With DFT-r2SCAN, we obtain for a Ga atom (bonded to 5 O; to 4 O without the defect; 3.80 Å from the defect) at an O vacancy with one H 2.0 Å away (charge -1; as H on metal; the missing O was bonded to 3 Ga; the metals nearest to the vacant site are Ga at 1.2 Å, Ga at 1.5 Å, Ga at 2.9 Å, Ga at 3.3 Å and Ga at 3.5 Å) in amorphous Ga-Zn-O with Ga:Zn = 5:1 (remark: not checked against measurements; a learned potential made the glass; metals trap two of the electrons; includes a lasting rearrangement of the glass; without the cell's charged background, about 0.2 eV higher per unit of positive charge; with the core hole its sign may differ) an initial-state ΔBE(Ga 1s) vs. the Ga mean in the defect-free film of 0.21 eV and an initial-state Ga 1s core-level binding energy shift relative to the same atom in the defect-free structure of -0.19 eV.
Calculations on a Ga atom (bonded to 4 O; 3.21 Å from the defect) at an O vacancy holding two H (charge 0; as two H on metals; the missing O was bonded to 2 Ga and 1 Zn; nearest metals Ga at 1.7 Å, Ga at 1.9 Å, Zn at 2.0 Å, Zn at 3.0 Å and Ga at 3.1 Å) in amorphous Ga-Zn-O with Ga:Zn = 2:1 with DFT-r2SCAN (remark: not checked against measurements; a learned potential made the glass; with the core hole its sign may differ) yield an initial-state ΔBE(Ga 1s) vs. the Ga mean in the defect-free film of 0.25 eV and an initial-state Ga 1s core-level binding energy shift relative to the same atom in the defect-free structure of 0.03 eV.